potassium hafnium oxide (K$_{4}$Hf$_{5}$O$_{12}$) (P$\bar{3}$m1) / Meep, on r2SCAN with the gap of HSE06 / wire-grid extinction ratio at 193 nm 11.4 dB / wire-grid transmittance at 193 nm 47 %